IrNaSe2(10-12) (space group P-3m1) | r²SCAN+rVV10 | surface formation energy: 0.8 J/m2
Zr2NbGe2 (space group P4/mbm), (221) surface | DFT (r2SCAN) | surface formation energy: 2.0 J/m2
Mn3Fe9Co (space group P1), (12-2) surface | DFT (r2SCAN) | surface formation energy: 2.2 J/m2
Ge5Ti3V3(100) (space group C2/m) | DFT (r2SCAN) | surface formation energy: 1.7 J/m2
ScNb31N32 (space group Pm-3m), (100) surface | DFT (PBEsol) | surface formation energy: 1.3 J/m2
Ba2Li6Mg(40-1) (space group C2/m) | r²SCAN+rVV10 | surface formation energy: 0.5 J/m2
NbTe5 (space group Cmcm), (021) surface | DFT (r2SCAN) | surface formation energy: 0.1 J/m2
CuMg2IrO6 (space group P21/c), (111) surface | DFT (r2SCAN) | surface formation energy: 1.2 J/m2